DFT results

HSE06 hybrid DFT gives a Sb substitutional complexed with a Te substitutional in diamond cubic Si (charge 0, spin 1/2, about C3v symmetry, nucleus: Si with 4 Si at 2.36 Å, 4.46 Å from the atom with the most spin, mean of 3 alike) (remark: the cell is far too small for this state) a N↑ − N↓ in the atom's Voronoi cell of 0.002 electrons and a PAW-sphere s spin population of the atom of 0.002 electrons.
r²SCAN+rVV10 predicts that WS2 (P63/mmc) (2H polytype, in tension along [10-10], other stresses relaxed) (remark: on a coarse k-mesh that may miss the band edges) has a band-gap energy at the r2SCAN+rVV10 stress maximum of 0.52 eV.
optB88-vdW//rev-vdW-DF2 gives scission of surface-bound Zn(C<sub>2</sub>H<sub>5</sub>)<sub>2</sub> into surface-bound Zn(C<sub>2</sub>H<sub>5</sub>) and C<sub>2</sub>H<sub>5</sub> on Ru(0001) predosed with O to 9.8 atoms/nm² (1.02 nm² cell) (remark: the same calculation in rev-vdW-DF2 missed its lab check on clean surfaces' barriers; the clean surface's value is doubtful; it binds differently on the clean surface) a transition-state energy relative to that on the clean surface, both referenced to the gas phase of -0.02 eV.
r²SCAN+rVV10//rev-vdW-DF2 gives AlBr<sub>2</sub>* → AlBr* + Br* on the Al-terminated D0₂₃ ZrAl<sub>3</sub>(110) surface (remark: this method puts whole depositions too far uphill) a reaction energy with each species adsorbed separately of 0.01 eV.